[PBEsol] MgBeCu2F8 [P-1] (remark: doubtful: two programs disagree under PBEsol): calculated band-gap energy = 0.32 eV